r2SCAN+rVV10 predicts that a cubic FeCo(110)/cubic SrTiO3(110) stack (remark: this method failed a lab check: work of separation) has an ideal work of separation of 1.57 J m⁻².

r2SCAN+rVV10 gives a hexagonal VP(10-10)/cubic ZrN(100) stack an ideal work of separation of 1.95 J m⁻², a shortest interatomic distance across the interface of 2.69 Å and a contact potential V_c of 2.68 eV.

r2SCAN+rVV10 gives a rhombohedral RbLaS2(0001)/chalcopyrite-type CuPN2(110) stack, fit 4 an ideal work of separation of 0.287 J m⁻², a shortest interatomic distance across the interface of 2.86 Å and an interface dipole of -2.68 eV.

r2SCAN+rVV10 predicts that a CaF2-type NiSi2(110)/body-centered cubic W(110) stack, fit 3 has an ideal work of separation of 4.17 J m⁻², a shortest interatomic distance across the interface of 2.48 Å and a contact potential V_c of -0.385 eV.

r2SCAN+rVV10 predicts that a tetragonal Ti5Te4(110)/NaCl-type InTe(100) stack, fit 2 has an ideal work of separation of 0.626 J m⁻², a shortest interatomic distance across the interface of 2.86 Å and a contact potential V_c of -0.750 eV.

r2SCAN+rVV10 gives a rutile-type RuO2(110)/tetragonal ZrAl3(001) stack an ideal work of separation of 3.66 J m⁻², a shortest interatomic distance across the interface of 1.77 Å and a contact potential V_c of 1.24 eV.

r2SCAN+rVV10 predicts that Cmc21 MoP2(010) on P63/mmc Ru(10-10) has an ideal work of separation of 3.76 J m⁻², a shortest interatomic distance across the interface of 2.19 Å and a contact potential V_c of 0.00503 eV.

r2SCAN+rVV10 predicts that a cubic GaSb(110)/cubic BeSe(110) stack has an ideal work of separation of 0.168 J m⁻², a shortest interatomic distance across the interface of 3.64 Å and an interface dipole of 0.0511 eV.

r2SCAN+rVV10 gives an inverse perovskite Ti3AlN(100)/trirutile ZnSb2O6(100) stack (remark: this method failed a lab check: work of separation) an ideal work of separation of 4.17 J m⁻².

r2SCAN+rVV10 gives a cubic CoSi(100)/cubic Ge(100) stack (remark: this method failed a lab check: work of separation) an ideal work of separation of 2.05 J m⁻².

r2SCAN+rVV10 predicts that a cubic LaPt2(111)/hexagonal Mg(0001) stack has an ideal work of separation of 2.16 J m⁻², a shortest interatomic distance across the interface of 2.72 Å and a contact potential V_c of 0.0771 eV.

r2SCAN+rVV10 predicts that P4/mmm MnPd(101) on Cmc21 Si2N2O(110) (remark: this method failed a lab check: work of separation) has an ideal work of separation of 1.93 J m⁻².

r2SCAN+rVV10 predicts that an orthorhombic NbB(010)/body-centered cubic W(110) stack has an ideal work of separation of 5.06 J m⁻², a shortest interatomic distance across the interface of 2.64 Å and a contact potential V_c of -0.963 eV.

r2SCAN+rVV10 predicts that a full-Heusler Co2MnSn(100)/cubic TiC(100) stack has an ideal work of separation of 4.69 J m⁻², a shortest interatomic distance across the interface of 1.84 Å and a contact potential V_c of -0.340 eV.

r2SCAN+rVV10 predicts that a hexagonal NbN(10-10)/cubic HfRu(100) stack has an ideal work of separation of 4.09 J m⁻², a shortest interatomic distance across the interface of 2.12 Å and a contact potential V_c of 1.26 eV.

r2SCAN+rVV10 gives a tetragonal Mo5Si3(101)/monoclinic MoO2(010) stack, fit 3 an ideal work of separation of 2.40 J m⁻², a shortest interatomic distance across the interface of 1.70 Å and a contact potential V_c of -1.80 eV.

r2SCAN+rVV10 gives a monoclinic AlGa3N4(010) [wurtzite (11-20)]/tetragonal Bi2O2Se(112) stack an ideal work of separation of 0.852 J m⁻², a shortest interatomic distance across the interface of 1.76 Å and an interface dipole of 0.751 eV.

r2SCAN+rVV10 predicts that a cubic Si(100)/t-ZrO2(001) stack, fit 2 has an ideal work of separation of 1.22 J m⁻², a shortest interatomic distance across the interface of 1.70 Å and an interface dipole of 0.530 eV.

r2SCAN+rVV10 predicts that a cubic SrO(100)/cubic InP(100) stack has an ideal work of separation of 0.826 J m⁻², a shortest interatomic distance across the interface of 2.17 Å and an interface dipole of -2.26 eV.

r2SCAN+rVV10 gives an orthorhombic Sb2S3(101)/tetragonal CuGaS2(110) stack an ideal work of separation of 0.291 J m⁻², a shortest interatomic distance across the interface of 2.33 Å and an interface dipole of -0.550 eV.

r2SCAN+rVV10 gives a cubic Sc2O3(100)/orthorhombic Si2CN4(100) stack an ideal work of separation of 1.59 J m⁻², a shortest interatomic distance across the interface of 1.60 Å and an interface dipole of -0.730 eV.

r2SCAN+rVV10 predicts that a cubic ScPt(110)/high-temperature BaSiO3(001) stack, fit 2 (remark: this method failed a lab check: work of separation) has an ideal work of separation of 1.47 J m⁻².

r2SCAN+rVV10 gives a cubic CsPbF3(110)/cubic Ge(110) stack an ideal work of separation of 0.691 J m⁻², a shortest interatomic distance across the interface of 1.86 Å and an interface dipole of -1.31 eV.

r2SCAN+rVV10 predicts that a rock-salt NbN(100)/cubic In2O3(100) stack (remark: this method failed a lab check: work of separation) has an ideal work of separation of 1.64 J m⁻².

r2SCAN+rVV10 predicts that a monoclinic As2Te3(001)/cubic MgSe(100) stack has an ideal work of separation of 0.361 J m⁻², a shortest interatomic distance across the interface of 2.87 Å and an interface dipole of -0.0253 eV.

r2SCAN+rVV10 gives a face-centered cubic Au(100)/tetragonal AgAuF4(101) stack (remark: this method failed a lab check: work of separation) an ideal work of separation of 1.17 J m⁻².

r2SCAN+rVV10 gives a trigonal SnS2(0001)/triclinic Te3SeO8(001) stack an ideal work of separation of 0.203 J m⁻², a shortest interatomic distance across the interface of 3.15 Å and an interface dipole of -0.0154 eV.

r2SCAN+rVV10 predicts that Fm-3m Th(110) on Pm-3m FeRh(110), fit 3 has an ideal work of separation of 2.96 J m⁻², a shortest interatomic distance across the interface of 2.69 Å and a contact potential V_c of -1.70 eV.

r2SCAN+rVV10 predicts that a CaFe2O4-type SrY2O4(001)/cubic TlBr(110) stack has an ideal work of separation of 0.673 J m⁻², a shortest interatomic distance across the interface of 2.41 Å and an interface dipole of -0.575 eV.

r2SCAN+rVV10 gives Fm-3m PbSe(100) on R-3m KNdS2(10-14) an ideal work of separation of 0.834 J m⁻², a shortest interatomic distance across the interface of 2.89 Å and an interface dipole of 0.868 eV.

r2SCAN+rVV10 gives an orthorhombic PtSi(101)/InSe(0001) (P-6m2) stack (remark: this method failed a lab check: work of separation) an ideal work of separation of 0.432 J m⁻².

r2SCAN+rVV10 predicts that Fm-3m K2Pt(111) on R-3 MgPSe3(0001) has an ideal work of separation of 0.243 J m⁻², a shortest interatomic distance across the interface of 3.28 Å and an interface dipole of -0.911 eV.